{"formula": "clean (010) surface of β-Ga2O3", "case": "Si atom (in H8NSi3; bonded to 2 H and N, and to O of the surface) of reacted trisilylamine (split into H8NSi3 (on Ga and O) and H (on Ga)), areal coverage of 0.73 per square nanometer", "xc": "r2SCAN+rVV10", "remark": "the surface is metastable, as it has a lower form; other products may be lower", "min. Si-H bond distance [angstrom]": 1.47, "longest Si-H bond distance [angstrom]": 1.48, "length of the Si–N bond [angstrom]": 1.82, "d(Si–O_surf) [angstrom]": 1.64, "vertical position with respect to the top non-H surface atom prior to adsorption [angstrom]": 1.6}